{"formula": "Ca2SrUO6", "sg": "R-3, No. 148", "xc": "DD-r²SCANH", "calculated Eg^dir [eV]": 5.390}